crystal; symmetry; method; interstitial Cu migration barrier along the lowest-energy path [eV]
Y₂O₂(O₂); C2/m, #12; r²SCAN (on a learned potential's structures, which DFT didn't relax again where its forces were small, with any size correction from that potential's own relaxations); 1.231
Y₃GaO₆; Cmc2₁, #36; r²SCAN (on a learned potential's structures, which DFT didn't relax again where its forces were small, with any size correction from that potential's own relaxations); 0.622